Calculated properties

Formula & Symmetry & Case & Method & Surface energy [J/m2] \\
\hline
rhombohedral strontium titanium niobium oxide (Sr$_{4}$Ti$_{3}$Nb$_{2}$O$_{15}$) & No. 166 & (01$\bar{1}$2)-oriented surface & r2SCAN & 1.08 \\